Sn2Rh in Fm-3m, cubic
functional: DFT (r2SCAN)
unit cell dimension a: 6.346 Å

InPd3 in Pm-3m, cubic, Re atom occupying a Pd lattice site, 1/24 substitution
functional: DFT (PBEsol)
unit cell dimension a: 3.971 Å
mean distance between the dopant and its 12 nearest neighbours: 2.786 Å
volume change per atom: 0.095 %

cubic perovskite BaMoO3 in Pm-3m, Na substituting for Ba, 7.14% Na
functional: DFT (r2SCAN)
unit cell dimension a: 4.028 Å
mean distance between the dopant and its 12 nearest neighbours: 2.829 Å
volume change per atom: -0.755 %

Al6C3N2 in R-3m, Ir substituting for Al (next to 1 N), 1 in 24
functional: DFT (r2SCAN)
unit cell dimension a: 3.267 Å
lattice parameter c: 40.12 Å
average distance from the impurity site to its closest neighbour: 2.091 Å
volume change per atom: 0.334 %

β-MoGe2 in I4/mmm, Pb substituting for Mo, 11.1% Pb
functional: DFT (r2SCAN)
unit cell dimension a: 3.383 Å
lattice parameter c: 8.340 Å
mean distance between the dopant and its 10 nearest neighbours: 2.891 Å
volume change per atom: 5.768 %

Hf2SnS4Se2 in P-3m1
functional: r2SCAN+D3(BJ)
unit cell dimension a: 3.695 Å
lattice parameter c: 18.07 Å

NaHS in R3m, rhombohedral
functional: DFT (r2SCAN)
unit cell dimension a: 4.433 Å
lattice parameter c: 8.962 Å

Sr2MgIn7 in P-4m2
functional: DFT (r2SCAN)
unit cell dimension a: 4.806 Å
lattice parameter c: 12.39 Å